Simulation summary

| Compound | System | Theory | Bader charge on the Cr atom [e] | Site-projected moment of Cr (Hirshfeld scheme) [μB] | M_tot [μB] | Distance of closest approach between Cr and S atoms [Å] | Distance of closest approach between Cr and W atoms [Å] |
|---|---|---|---|---|---|---|---|
| one chromium atom on an unsupported 1H-phase WS₂ monolayer with one sulfur vacancy on the upper side | adsorption site on approach from below | r2SCAN+rVV10 | 0.87 | 4.46 | 6 | 2.40 | 3.02 |